Computed values

[r²SCANh] Sr24W7AsO48 (P-1): density = 6.22 g/cm³